DFT results

We ran r2SCAN on a Zn atom (bonded to 5 O; to 4 O without the defect; 3.25 Å from the defect) at an O vacancy with one H 2.3 Å away (charge -1; as H on metal; the missing O was bonded to 1 In and 2 Ga; the metals nearest to the vacant site are Ga at 1.5 Å, Zn at 1.6 Å, Zn at 2.3 Å, Ga at 2.5 Å and Ga at 3.0 Å) in amorphous InGaZnO₄ (a-InGaZnO₄) (remark: not checked against measurements; a learned potential made the glass; metals trap two of the electrons, and in HSE06 such forms are almost never as stable as charge +1; without the cell's charged background, about 0.2 eV higher per unit of positive charge; with the core hole its sign may differ) and found that its ΔEB(Zn 1s, initial state) with respect to the pristine-film Zn average is -0.22 eV and its change in the atom's initial-state Zn 1s binding energy on introducing the defect is -0.27 eV.
When a Zn atom (bonded to 4 O; 1.80 Å from the defect) at an O vacancy (charge +2; the missing O was bonded to 4 Zn; nearest metals Zn at 1.8 Å, Zn at 1.9 Å, Zn at 2.0 Å, Zn at 2.1 Å and Zn at 3.0 Å) in amorphous indium-zinc oxide (1:3 In:Zn) is calculated with r2SCAN (remark: not checked against measurements; a learned potential made the glass; without the cell's charged background, about 0.2 eV higher per unit of positive charge; with the core hole its sign may differ), the ΔEB(Zn 1s, initial state) with respect to the pristine-film Zn average is 0.34 eV and the change in the atom's initial-state Zn 1s binding energy on introducing the defect is 0.20 eV.
When a Zn atom (with a share of the trapped electrons; neighbours O at 2.02, 2.08 and 2.10 Å; nearest metal Zn at 2.43 Å; 1.63 Å from the defect) at an O vacancy (charge 0; the missing O was bonded to 1 In, 1 Ga and 2 Zn; nearest metals Zn at 1.6 Å, Zn at 1.6 Å, In at 2.0 Å, Ga at 2.3 Å and Zn at 3.3 Å) in amorphous In-Ga-Zn-O (In:Ga:Zn = 2:1:3) is calculated with r2SCAN (remark: not checked against measurements; a learned potential made the glass; with the core hole its sign may differ), the ΔEB(Zn 1s, initial state) with respect to the pristine-film Zn average is 0.74 eV and the change in the atom's initial-state Zn 1s binding energy on introducing the defect is 1.02 eV.